{"formula": "orthorhombic Sr2Bi2O7", "sg": "Imma", "xc": "DFT (r2SCAN)", "Bi–O nearest-neighbor distance [Å]": 2.05, "Sr–O nearest-neighbor distance [Å]": 2.40}
{"formula": "tetragonal Sr2HfO4", "sg": "I4_1/acd", "xc": "DFT (r2SCAN)", "Hf–O nearest-neighbor distance [Å]": 2.05, "Sr–O nearest-neighbor distance [Å]": 2.45}
{"formula": "cubic perovskite BaNbO3", "xc": "DFT (r2SCAN)", "Nb–O nearest-neighbor distance [Å]": 2.05, "Ba–O nearest-neighbor distance [Å]": 2.90}
{"formula": "rhombohedral TcCl3", "sg": "R-3m", "xc": "r2SCAN+rVV10", "Tc–Cl nearest-neighbor distance [Å]": 2.24}
{"formula": "monoclinic TlHgPS4", "sg": "P2_1/m", "xc": "r2SCAN+rVV10", "P–S nearest-neighbor distance [Å]": 2.00, "Hg–S nearest-neighbor distance [Å]": 2.44, "Tl–S nearest-neighbor distance [Å]": 3.28}
{"formula": "monoclinic YBiO4", "sg": "C2/c", "xc": "DFT (r2SCAN)", "Bi–O nearest-neighbor distance [Å]": 2.03, "Y–O nearest-neighbor distance [Å]": 2.28}
{"formula": "orthorhombic YTa2N4", "sg": "Cmcm", "xc": "DFT (r2SCAN)", "Ta–N nearest-neighbor distance [Å]": 2.02, "Y–N nearest-neighbor distance [Å]": 2.35}
{"formula": "orthorhombic BiNbO4", "sg": "Cmc2_1", "xc": "DFT (r2SCAN)", "Nb–O nearest-neighbor distance [Å]": 1.85, "Bi–O nearest-neighbor distance [Å]": 2.26}
{"formula": "monoclinic GaBr", "sg": "C2/m", "xc": "r2SCAN+rVV10", "Ga–Ga nearest-neighbor distance [Å]": 2.45, "Ga–Br nearest-neighbor distance [Å]": 2.55}
{"formula": "NaUBr4", "sg": "C2/m", "xc": "r2SCAN+rVV10", "U–Br nearest-neighbor distance [Å]": 2.86, "Na–Br nearest-neighbor distance [Å]": 2.95}
{"formula": "GdCo3", "sg": "R-3m", "xc": "DFT (r2SCAN)", "Co–Co nearest-neighbor distance [Å]": 2.35, "Gd–Co nearest-neighbor distance [Å]": 2.93}
{"formula": "orthorhombic Sr(VO)2(PO4)2", "sg": "Fdd2", "xc": "r2SCAN+U", "P–O nearest-neighbor distance [Å]": 1.54, "V–O nearest-neighbor distance [Å]": 1.62, "Sr–O nearest-neighbor distance [Å]": 2.46}
{"formula": "monoclinic Mn(C4H4N2)2(SeCN)2", "sg": "C2/m", "xc": "r2SCAN+rVV10", "C–H nearest-neighbor distance [Å]": 1.08, "C–N nearest-neighbor distance [Å]": 1.18, "C–Se nearest-neighbor distance [Å]": 1.77, "Mn–N nearest-neighbor distance [Å]": 2.12}
{"formula": "hexagonal Ti2GeN", "sg": "P6_3/mmc", "xc": "DFT (r2SCAN)", "Ti–N nearest-neighbor distance [Å]": 2.09, "Ti–Ge nearest-neighbor distance [Å]": 2.70}
{"formula": "orthorhombic DyFeC2", "sg": "Amm2", "xc": "DFT (r2SCAN)", "C–C nearest-neighbor distance [Å]": 1.41, "Fe–C nearest-neighbor distance [Å]": 1.91, "Dy–C nearest-neighbor distance [Å]": 2.59}
{"formula": "cubic Mn2Al3", "sg": "P4_132", "xc": "DFT (r2SCAN)", "Mn–Mn nearest-neighbor distance [Å]": 2.45, "Mn–Al nearest-neighbor distance [Å]": 2.68}
{"formula": "orthorhombic VFeP", "sg": "Pnma", "xc": "DFT (r2SCAN)", "Fe–P nearest-neighbor distance [Å]": 2.19, "V–P nearest-neighbor distance [Å]": 2.45}
{"formula": "hexagonal Nb3VSe6", "sg": "P6_322", "xc": "DFT (r2SCAN)", "V–Se nearest-neighbor distance [Å]": 2.55, "Nb–Se nearest-neighbor distance [Å]": 2.60}
{"formula": "Zr6C3O2", "sg": "C2/m", "xc": "DFT (r2SCAN)", "Zr–C nearest-neighbor distance [Å]": 2.24, "Zr–O nearest-neighbor distance [Å]": 2.35}
{"formula": "orthorhombic Zr4AlC2", "sg": "Cmcm", "xc": "DFT (r2SCAN)", "Zr–C nearest-neighbor distance [Å]": 2.29, "Zr–Al nearest-neighbor distance [Å]": 2.76}
{"formula": "chalcopyrite CuGaSe2", "sg": "I-42d", "xc": "DFT (r2SCAN)", "Cu–Se nearest-neighbor distance [Å]": 2.41, "Ga–Se nearest-neighbor distance [Å]": 2.43}
{"formula": "triclinic YAsS4", "sg": "P-1", "xc": "r2SCAN+rVV10", "As–S nearest-neighbor distance [Å]": 2.13, "Y–S nearest-neighbor distance [Å]": 2.73}
{"formula": "tetragonal AgCuHgGeS4", "sg": "I-4", "xc": "DFT (r2SCAN)", "Ge–S nearest-neighbor distance [Å]": 2.25, "Cu–S nearest-neighbor distance [Å]": 2.29, "Ag–S nearest-neighbor distance [Å]": 2.53, "Hg–S nearest-neighbor distance [Å]": 2.59}
{"formula": "tetragonal CuO", "sg": "P4_2/mmc", "xc": "DFT (r2SCAN)", "Cu–O nearest-neighbor distance [Å]": 1.94}